## amorphous Hf36Si26Nb23Y15 oxide
r2SCAN results
remark: a learned potential made the glass
ε(0): 14.8